Simulation summary

amorphous In-Ga-Zn oxide (In:Ga:Zn = 3:2:1), O atom (bonded to 1 In, 1 Ga and 1 Zn; 3.71 Å from the defect) at interstitial H (charge -1; as a hydroxyl; nearest metals In at 2.6 Å, In at 2.6 Å, Ga at 2.7 Å, In at 2.7 Å and Ga at 3.0 Å) by LAK on r²SCAN geometries (remark: such values missed their lab check; a learned potential made the glass; it may ionize in a larger cell; metals trap two of the electrons, and in HSE06 such forms are almost never as stable as charge +1; the sign means little, as η is near 1) => C_Q(¹⁷O) -3.13 MHz
amorphous form of InGaZnO<sub>4</sub>, O atom (bonded to 2 Ga and 1 Zn; 3.53 Å from the defect) at an O vacancy (charge +2; the missing O was bonded to 1 In and 2 Zn; nearest metals Zn at 2.0 Å, In at 2.2 Å, Zn at 2.4 Å, Ga at 2.7 Å and Ga at 2.7 Å) by LAK on r²SCAN geometries (remark: such values missed their lab check; a learned potential made the glass) => C_Q(¹⁷O) 6.09 MHz
amorphous indium zinc oxide with an atomic In:Zn ratio of 1:1, O atom (bonded to 4 In; 3.24 Å from the defect) at an O vacancy (charge +2; the missing O was bonded to 2 In and 2 Zn; nearest metals Zn at 2.4 Å, In at 2.5 Å, Zn at 2.7 Å, In at 2.8 Å and Zn at 2.9 Å) by LAK on r²SCAN geometries (remark: such values missed their lab check; a learned potential made the glass) => C_Q(¹⁷O) -1.65 MHz
amorphous In-Ga-Zn oxide (In:Ga:Zn = 2:1:2), O atom (neighbours Ga at 1.80 Å (which has 4 O), Ga at 1.89 Å (3 O), Zn at 1.95 Å (5 O); 3.0 Å from the defect) at an O vacancy with one H 3.2 Å away (charge -1; as H on metal; the missing O was bonded to 1 In, 1 Ga and 2 Zn; the metals nearest to the vacant site are Ga at 1.5 Å, In at 1.9 Å, Zn at 2.2 Å, In at 3.0 Å and In at 3.6 Å) by LAK on r²SCAN geometries (remark: such values missed their lab check; a learned potential made the glass; metals trap two of the electrons, and in HSE06 such forms are almost never as stable as charge +1) => C_Q(¹⁷O) 4.65 MHz, EFG tensor asymmetry 0.42
amorphous Ga-Zn oxide (Ga:Zn = 5:1), O atom (bonded to 3 Ga; 3.65 Å from the defect) at an O vacancy holding one H (charge -1; as H on metal; the missing O was bonded to 3 Ga; nearest metals Ga at 1.6 Å, Ga at 1.7 Å, Ga at 2.2 Å, Ga at 3.2 Å and Ga at 3.3 Å) by LAK on r²SCAN geometries (remark: such values missed their lab check; a learned potential made the glass; metals trap two of the electrons) => C_Q(¹⁷O) 5.35 MHz
amorphous mixed oxide of indium, gallium and zinc in the atomic proportions 4:1:1, O atom (bonded to 4 In; 3.11 Å from the defect) at an O vacancy holding one H (charge +1; as H on metal; the missing O was bonded to 3 In; nearest metals In at 2.1 Å, In at 2.2 Å, In at 2.9 Å, In at 3.7 Å and In at 3.7 Å) by LAK on r²SCAN geometries (remark: such values missed their lab check; a learned potential made the glass) => C_Q(¹⁷O) 2.24 MHz
amorphous In-Zn oxide (In:Zn = 2:1), O atom (bonded to 3 In; 2.91 Å from the defect) at an O vacancy holding one H (charge -1; as H on metal; the missing O was bonded to 3 In and 1 Zn; nearest metals In at 1.8 Å, In at 2.3 Å, Zn at 2.7 Å, In at 3.7 Å and In at 3.8 Å) by LAK on r²SCAN geometries (remark: such values missed their lab check; a learned potential made the glass; it may ionize in a larger cell; metals trap two of the electrons, and in HSE06 such forms are almost never as stable as charge +1) => C_Q(¹⁷O) 3.94 MHz
amorphous mixed oxide of indium, gallium and zinc in the atomic proportions 2:1:3, O atom (bonded to 1 In and 3 Zn; 2.61 Å from the defect) at interstitial H (charge -1; as H on metal; nearest metals In at 1.8 Å, Zn at 2.4 Å, Zn at 2.5 Å, In at 2.8 Å and Zn at 3.0 Å) by HSE06 on r²SCAN geometries (remark: such values missed their lab check; a learned potential made the glass; usually not the lowest form at this charge; the sign means little, as η is near 1) => C_Q(¹⁷O) -1.59 MHz